We ran LAK on r2SCAN geometries on an In atom (bonded to 4 O at 2.02 to 2.08 Å) in amorphous In-Ga-Zn-O (In:Ga:Zn = 1:3:2) (undefected host, quenched structure no. 7) (remark: such values missed their lab check, which had only other elements; a learned potential made the glass) and found that its quadrupole coupling C_Q of ¹¹⁵In is 105 MHz.
We ran ωB97M(2)//PBE0-D3(BJ) on the gas-phase reaction Hf(NHMe)4 → HfH(NHMe)3 + HN=CH2 (remark: not checked against measurements) and found that its reaction enthalpy at 298 K is 203.7 kJ/mol.
When the gas-phase ion-pair formation e⁻ + AcOnBu → CH3CH2CH2CH2O⁻ + CH3CO⁺ + e⁻ (parent molecule: butyl acetate) is calculated with r2SCAN-D4//ωB97X-D3(BJ) (remark: not checked against measurements), the thermochemical threshold energy at 0 K is 9.45 eV.
When an O atom (neighbours Ga at 1.91 Å (which has 5 O), Zn at 1.99 Å (4 O), In at 2.17 Å (5 O), In at 2.30 Å (6 O)) in amorphous In-Ga-Zn-O (In:Ga:Zn = 2:1:2) (defect-free, melt-quenched sample 3, broadened by 1 eV, energy scale aligned to the experimental peak of ZnO) is calculated with r2SCAN with half a core hole (remark: not checked against measurements; a learned potential made the glass), the peak cross-section of the O K-edge absorption (1st of 2 peaks) is 1.19 Mb and the peak cross-section of the O K-edge absorption (2nd of 2 peaks) is 1.18 Mb.
We ran LAK on r2SCAN geometries on an In atom (neighbours O at 2.06, 2.13, 2.18, 2.21, 2.22 and 2.33 Å; nearest metal Ga at 3.02 Å; 3.66 Å from the defect) at an O vacancy holding one H (charge 0; as H on metal; the missing O was bonded to 3 In and 1 Ga; nearest metals Ga at 1.9 Å, In at 2.6 Å, In at 2.6 Å, In at 3.2 Å and Ga at 3.2 Å) in amorphous InGaZnO4 of low density (5.53 g/cm³) (remark: not checked against measurements; a learned potential made the glass; the isotropic part lacks core polarization; this form is never the stable one in HSE06) and found that its isotropic ¹¹⁵In hyperfine coupling is 25.2 MHz, its principal ¹¹⁵In hyperfine value (smallest in size) is 22.6 MHz, its principal ¹¹⁵In hyperfine value (middle in size) is 23.1 MHz and its principal ¹¹⁵In hyperfine value (largest in size) is 29.9 MHz.
When Ti on Si's site next to interstitial H in β-Si3N4 (P63/m) (charge -1, atom: Ti with 1 H at 1.73 Å and 4 N at 1.91 to 1.99 Å, part of the defect) is calculated with r2SCAN ΔSCF (remark: such values missed their lab check, which had only other elements), the core-level Ti 2p binding-energy shift (relative to Ti on Si's site at charge 0) is -1.07 eV, the initial-state part of the Ti 2p shift (relative to Ti on Si's site at charge 0) is -0.96 eV and the final-state (screening) part of the Ti 2p shift (relative to Ti on Si's site at charge 0) is -0.11 eV.
We ran rev-vdW-DF2 on O adatom on Mo(110) already carrying 1.7 (CH₃)₃CN species/nm² (lateral cell area: 1.75 nm²) and found that its net Bader charge on the adsorbate is -1.09 e, its work function change on adsorption is 0.00 eV and its highest harmonic wavenumber of the adsorbate is 479 cm-1.
When ZrZn (Pm-3m) is calculated with optB88-vdW//rev-vdW-DF2 (remark: not checked against measurements), the energy of formation is -0.3 eV per atom.